compound	symmetry	theory	mass that the first step gives off as O2 [%]
trigonal NiSnTeO6	P-31c	r2SCAN+U	3.4
Li4Ni3Sn3Nb2O16	Cm	r2SCAN+U	4.8
monoclinic MgIrO4	P21/c	r²SCAN	2.9